Calculated properties

Calculations on the reaction SiCl4* → SiCl3* + Cl* on Ru/Si-terminated CsCl-type RuSi(110) with 3.1 PF3 per nm² preadsorbed (0.97 nm² cell) with r2SCAN+rVV10//rev-vdW-DF2 (remark: the same calculation in rev-vdW-DF2 missed its lab check on clean surfaces' barriers; DFT didn't follow the whole path) yield a barrier height from the adsorbed reactant to the transition state of 1.11 eV and an Ea,app (from the gas-phase reactant) of 0.47 eV.
With rev-vdW-DF2//r2SCAN+rVV10, we obtain for the etch step *RuF + *F → RuF2(g) (the Ru is an adatom, and takes F from the terrace) on RuAl(110) with 4.0 F per nm² on the terrace (1.00 nm² cell) (remark: not checked against measurements; its electronic state is in doubt; r2SCAN+rVV10's magnetism here may be an artefact) an activation energy of 1.16 eV and an activation energy of the reverse reaction, measured from the adsorbed products of 0.04 eV.
With r2SCAN+rVV10, we obtain for a surface O atom (bonded to 2 Al, and to Sb of the adsorbate; accepting an H bond from O; level with the adsorbate-free surface's top heavy atom) beside the adsorbed product of the step O-H* + Sb(OEt)3 → O-Sb(OEt)2* + EtOH on hydroxylated α-Al2O3(0001), with 15.3 bridging OH per nm² (coverage 0.73 per nm²) (remark: the product may have lower forms) a distance from O to its nearest bonded Al neighbour of 1.82 Å, a largest bond length d(O–Al) of 1.93 Å, an O–Sb(ads) bond length of 1.94 Å and a H···A hydrogen-bond length (accepted from O) of 2.15 Å.
With HSE06 ΔSCF on r2SCAN geometries, we obtain for a hydrogen interstitial complexed with an aluminum-for-lanthanum substitution in hexagonal lanthanum(III) oxide (charge +1, atom: O with 1 H at 0.98 Å and 5 La at 2.60 to 2.82 Å, 1.0 Å from the defect) (remark: such values missed their lab check) an O 1s binding energy shift with respect to the corresponding site in the pristine bulk of 2.67 eV and an O 1s XPS chemical shift vs. the mean of all oxygen sites in the defect-free crystal of 2.41 eV.
With RPBE ΔSCF on r2SCAN+rVV10 geometries, we obtain for a Cl atom (in Cl3Hf; bonded to Hf, and to W of the surface) of the adsorbed product of the step HfCl4 → HfCl3* + Cl* on W(110)-(2×1) with 0.5 ML of O in threefold hollow sites (coverage 0.88 per nm²) (remark: not checked against measurements; the product may have lower forms) a Cl 2p3/2 BE shift (after adding the work function of the surface without adsorbates, reference: Cl attached to Hf in HfCl4 vapor) of -1.87 eV.
With ωB97M-V with measured sublimation enthalpies, we obtain for the reaction Cu(P(CH3)3)Cp(g) + 1/2 HCOOH(g) → Cu(s) + CpH(g) + P(CH3)3(g) + 1/2 CO2(g) (remark: this method missed its lab check) a change in enthalpy on reaction, ΔH, at 298 K of -0.28 eV.
With ωB97M-V/C-PCM//B3LYP-D4, we obtain for the aqueous cleavage of the Si-N bond of Si(NHSiH3)F2-NHSiH3 (a cluster model of silicon nitride) by H3PO4 (3 further explicit waters, etchant at 1 mol/L, associative path) (remark: this method missed its lab check) a relative free energy ΔG of the adduct IM1 at 25 °C (separated reactants taken as zero) of 30.4 kJ/mol.
With rev-vdW-DF2, we obtain for Ti_6 cluster on monolayer MoTe2 (lowest form found, unreacted with the surface) (remark: the same calculation in r2SCAN+rVV10 missed its lab check) a −E_form per atom of the adsorbed cluster, relative to isolated adatoms (positive = stable) of 1.58 eV, a ΔE for detaching one adatom to infinite separation on the surface of 2.15 eV, an energy per atom relative to the bulk metal of 1.78 eV, a per-atom atomization energy of the supported cluster, to free atoms and the bare surface of 3.60 eV and an energy cost of dividing into two surface-bound clusters with 3 and 3 atoms of 2.20 eV.
Calculations on the reaction O-Mg(C5H5)* + H2 → O-MgH* + CpH (co-reactant's ligand exchange; following O-H* + MgCp2 → O-Mg(C5H5)* + CpH; the grafted Mg is bonded to one O and one OH of the surface) on hydroxylated α-cristobalite SiO2(101) (single silanols, 4.9 OH/nm²) (1.63 nm² cell) with r2SCAN+rVV10 (remark: not checked against measurements) yield an initial-state adsorption energy ΔE_ads (negative if energetically favourable) of -0.08 eV, an energy of reaction ΔEr (reactants and products both separated) of 1.36 eV, a ΔE (separated reactants → adsorbed products, before desorption) of 0.68 eV and a volatile by-product desorption energy of 0.69 eV.
With r2SCAN+rVV10, we obtain for an Ir(110)/m-Hf0.5Zr0.5O2(001) (P21/c)/Ir(110) capacitor under short-circuit boundary conditions (8 cation planes thick, ordered alloy, clamped to the polar phase's lattice, twofold axis a along the polar phase's long axis, fcc Ir strained to fit the film, abrupt single-domain model, at the wider of its two interfaces) (remark: not checked against measurements) an areal number density of film Zr to electrode Ir contacts of 7.6 per nm², a minimum Zr(film)–Ir(electrode) interatomic distance d_min of 3.04 Å and an average Zr(film)–Ir(electrode) contact distance of 3.25 Å.
Calculations on interstitial oxygen near the 4H-SiC(11-20)/SiO2 interface (3.5 Å into the amorphous SiO2 from interface 1, bonded to 1 O + 1 Si at charge +1, bonded to 2 Si at charge -2, Fermi level at the VBM of 4H-SiC, against O2 molecules) with r²SCAN (remark: one site in one model; the defect moves or rebonds away from this site; not checked against measurements) yield a formation energy (q = -1) of 2.53 eV.
With optB86b-vdW, we obtain for a parallel bilayer of Sb2Te3 midway between AbCaB CaBcA and AbCaB AbCaB stacking (sites lettered from the bottom, anions in capitals) (remark: not checked against measurements; sensitive to the choice of valence shells) an energy relative to AbCaB CaBcA stacking of 59.85 meV per unit cell and an interlayer spacing d (between the facing atomic planes) of 3.076 Å.
With r²SCAN, we obtain for interstitial carbon near the 4H-SiC(0001)/Al2O3 interface (1.0 Å into the amorphous Al2O3 from interface 1, the Si face, (0001), of 4H-SiC against Al2O3, bonded to 1 O + 1 Si at charge +2, bonded to 1 Al + 1 H + 1 O + 1 Si at charge -2, Fermi level at the VBM of 4H-SiC, against graphite) (remark: one site in one model; includes a wider rearrangement of the stack; the defect moves or rebonds away from this site; not checked against measurements) a formation energy (q = -1) of 5.96 eV.
With r²SCAN, we obtain for a Ga atom (bonded to 4 O; 3.96 Å from the defect) at an O vacancy holding two H (charge 0; as two H on metals; the missing O was bonded to 3 Ga; nearest metals Ga at 1.8 Å, Ga at 1.9 Å, Ga at 2.0 Å, Ga at 2.8 Å and Ga at 3.2 Å) in a-Ga2O3 (remark: such values missed their lab check; a learned potential made the glass; the sign means little, as η is near 1) a NQCC C_Q for Ga-71 of -8.5 MHz and an asymmetry parameter η of the electric field gradient tensor of 0.98.
Calculations on the product complex of the gas-phase protolysis Ir(Me-amd)(CO)2 + HI → IrI(CO)2 + HMe-amd (singlet; HMe-amd: N,N'-dimethylacetamidine, Me-amd: N,N'-dimethylacetamidinate) with PBE0-D3(BJ)//ωB97X-D3(BJ) (remark: not checked against measurements) yield a relative enthalpy ΔH at 298 K (isolated reactants taken as zero) of -159.9 kJ/mol.
Calculations on C2H5 adsorbed on Rh(111) with a precoverage of 3.0 CH2CHCH2 nm⁻² (1.01 nm² cell) with r2SCAN+rVV10//rev-vdW-DF2 (remark: the same calculation in rev-vdW-DF2 missed its lab check on clean surfaces; the slab's lower magnetic state isn't used) yield a formation energy (reference species: CH4(g), H2(g)) of 1.05 eV and a ΔE_ads relative to the clean surface (positive = weaker adsorption) of 0.11 eV.
With LAK on r2SCAN geometries, we obtain for an O atom (bonded to 2 Ga and 1 Zn; 3.75 Å from the defect) at an O vacancy holding one H (charge +1; as H on metal; the missing O was bonded to 3 Ga; nearest metals Ga at 1.6 Å, Ga at 2.7 Å, Ga at 3.2 Å, Ga at 3.4 Å and Zn at 3.4 Å) in amorphous oxide of Ga and Zn in the atomic ratio 2:1 (remark: such values missed their lab check; a learned potential made the glass) a ¹⁷O C_Q of 4.81 MHz.
With r²SCAN, we obtain for a tellurium-for-oxygen substitution in cubic indium sesquioxide (net spin 0 μB at charge +4 and 1 μB at charge +3) (remark: it has rearranged away from the named sites; one charge is never the lowest (negative U); this method missed its lab check) a transition level ε(+3/+4) measured from the VBM of 1.16 eV and a transition level ε(+3/+4) measured down from the CBM of 0.51 eV.
With HSE06, we obtain for a threefold-coordinated Si atom bonded to one Ge, one O and one Si near the interface of SiO2 with Si0.5Ge0.5(001) pseudomorphically strained to Si (0.7 Å into the Si0.5Ge0.5 from interface 2, total charge 0, reaction: Si-H + H2O → Si-OH + H2) (remark: one path at one site in one model; the bonds that change differ from those named; an end point may not be fully relaxed; not checked against measurements) an energy of the initial state with respect to a lone neutral passivated site and a free H2O molecule of 0.40 eV, a saddle-point energy measured from the neutral passivated site and a gas-phase H2O molecule at infinite separation of 2.04 eV and an energy of the final configuration relative to an isolated uncharged passivated centre and one H2O molecule in vacuum of 0.56 eV.
Calculations on a surface Co atom (bonded to 9 Co, and to Cl and Ti of the adsorbate; 0.1 Å above the adsorbate-free surface's top heavy atom; one of 2 alike) beside the adsorbed product of the step TiCl3* → TiCl2* + Cl* (earlier: TiCl4 dissociates at its bond to Cl) on bare Co(0001) (coverage 1.19 per nm²) with PBEsol ΔSCF on r2SCAN+rVV10 geometries (remark: its lab check passed, but had no case like this; the product may have lower forms; about the mean of a spin-split line) yield a Co 2p3/2 BE shift from the substrate signal of -0.14 eV.
With r²SCAN, we obtain for an O atom (bonded to 2 In and 2 Zn; 3.59 Å from the defect) at an O vacancy (charge 0; the missing O was bonded to 3 In and 1 Zn; nearest metals In at 2.2 Å, In at 2.3 Å, Zn at 2.4 Å, Zn at 3.2 Å and Zn at 3.2 Å) in amorphous InGaZnO_x (In/Ga/Zn molar ratio 2/1/3) (remark: such values missed their lab check; a learned potential made the glass; it may ionize in a larger cell; includes a lasting rearrangement of the glass; the sign means little, as η is near 1) a ¹⁷O C_Q of 3.31 MHz and an asymmetry parameter η of the electric field gradient tensor of 0.94.
Calculations on an O atom (bonded to 3 In; 3.57 Å from the defect) at an O vacancy holding one H (charge -1; as H on metal; the missing O was bonded to 2 In and 2 Zn; nearest metals In at 1.6 Å, In at 2.0 Å, Zn at 2.1 Å, Zn at 3.2 Å and Zn at 3.5 Å) in amorphous InGaZnO_x (In/Ga/Zn molar ratio 5/1/3) with r²SCAN (remark: such values missed their lab check; a learned potential made the glass; metals trap two of the electrons, and in HSE06 such forms are almost never as stable as charge +1) yield a ¹⁷O C_Q of 4.47 MHz and an asymmetry parameter η of the electric field gradient tensor of 0.10.
With G0W0@ωB97X-D3(BJ)//ωB97X-D3(BJ), we obtain for gaseous HfF4(NHMe2) (name: (dimethylamine)tetrafluorohafnium) (remark: not checked against measurements) a binding energy of occupied level 13, counted from the highest, with levels of like energy grouped of 22.4 eV, a binding energy of occupied level 14, counted from the highest, with levels of like energy grouped of 24.2 eV, a binding energy of occupied level 15, counted from the highest, with levels of like energy grouped of 29.9 eV, a binding energy of occupied level 16, counted from the highest, with levels of like energy grouped of 35.2 eV and a binding energy of occupied level 17, counted from the highest, with levels of like energy grouped of 35.9 eV.
With ωB97M-V/C-PCM//B3LYP-D4, we obtain for the aqueous cleavage of the Si-Ge bond of SiH2(GeH3)-GeH3 (a cluster model of SiGe) by F⁻ (2 further explicit waters, etchant at 1 mol/L, an alternative to the lowest path found, associative path) (remark: this method missed its lab check; rough, as a constrained structure stands in for a saddle; ωB97M-V's barriers for Ge and SiGe are far above those from measured etch rates) a Gibbs energy of activation at 25 °C taken as the largest increase from the reactants or any preceding minimum of 52.7 kJ/mol.
Calculations on W on Ga's site in GaAl3P4 (space group P-43m) (an ordered alloy) with r²SCAN yield a QTAIM charge of the W atom with the defect in the +2 charge state of 1.26 e, a QTAIM charge of the W atom with the defect in the +1 charge state of 1.17 e and a QTAIM charge of the W atom with the defect in the -1 charge state of 0.86 e.
With ωB97M-V/SMD//B3LYP-D4 with 12 explicit outer waters, we obtain for the [Fe(C2H3O2)(OH)(H2O)4] species in an aqueous medium (octahedral, quintet, ligand bound by 1 carboxyl O; ligand, in any protonation state: acetate) (remark: a structure keeps a stray imaginary mode) a total intrinsic atomic orbital (IAO) charge on the outer waters of -0.13 e.
With HSE06 ΔSCF on r2SCAN+rVV10 geometries, we obtain for a B atom (in BF2; bonded to 2 F, and to N of the surface) of reacted BF3 (split into BF2 (on N and Si) and F (on Si)) on bare β-Si3N4(0001) (coverage 0.67 per nm²) (remark: not checked against measurements; the surface is metastable, as it has a lower form; other products may be lower; less sure, as electrons probably drifted into a level that the hole pulls down) a XPS chemical shift of B 1s vs. B bonded to 3 F in BF3(g) of -2.68 eV.
With DD-PBE0, we obtain for hydrogen interstitial (H_i) in a-In-W-Zn-O with In:W:Zn = 3:1:2 (155-atom sample no. 6, Fermi level at the conduction band minimum, against ½H2) (remark: a learned potential made the glass; the activation energy is too high, to judge by measurements on In-Ga-Zn oxides) an E_form,min + E_mig (long-range), charge +1 of 0.98 eV.
With r2SCAN+rVV10, we obtain for the band of the wag of NH2 bonded to Ge (mixed with the Ge-N stretch of NH2 bonded to Ge; one mode per cell) at the reacting site after the step NH3(g) → NH2* + H* (at neighbouring atoms of two dimers in one row (bare Ge and bare Ge)) on clean, 2×1-reconstructed (001) face of silicon (2.4 nm² cell) (remark: not checked against measurements; the product may have lower forms) an infrared intensity per cell for polarization perpendicular to the surface of 3.3 km/mol.
With DD-PBE0 on HSE06 geometries, we obtain for Ru on Si's site in 4H-SiC (space group P63mc) (4H polytype, charge -1, spin 1/2, on the hexagonal site of Si, about Cs symmetry, nucleus: C with 4 Si at 1.88 to 1.90 Å, 4.77 Å from the atom with the most spin) an isotropic ¹³C hyperfine coupling constant of 14.3 MHz, a dipolar part of the ¹³C hyperfine interaction, (A∥ − A_iso)/2 of 1.15 MHz and a ∫(ρ↑ − ρ↓) dV over the atom's Voronoi cell of 0.013 electrons.
Calculations on one impact of a neutral 50 eV Ar atom on surface-chlorinated monoclinic HfO2(-111), Cl coverage 2.3 terminal + 6.9 bridging per nm² (incident along the normal, aimed at a point 0.1 Å from the highest Hf atom, on a line that passes 0.10 Å from Hf at the top and 1.27 Å from O 1.5 Å below the top, slab at 0 K, at the moment of the greatest force on the projectile) with r2SCAN+rVV10 on r2SCAN geometries (remark: not checked against measurements; one trajectory, not a mean) yield a potential energy with respect to the substrate at rest and the projectile at infinite separation of 39.11 eV.
Calculations on the reaction Ir(CH2CHCH2)3* → Ir(CH2CHCH2)2(CH2CCH2)* + H* on Ir(111) precovered with 1.9 CH2CHCH2 per nm² (1.61 nm² cell) with harmonic transition-state theory on optB88-vdW//rev-vdW-DF2 (remark: the same calculation in rev-vdW-DF2 missed its lab check on clean surfaces' barriers; may be too fast, as any rise to the separated fragments isn't counted) yield a log10 k_fwd (s⁻¹) at 200 °C of 7.7, a log10 k_fwd (s⁻¹) at 300 °C of 8.5 and a log10 k_fwd (s⁻¹) at 400 °C of 9.1.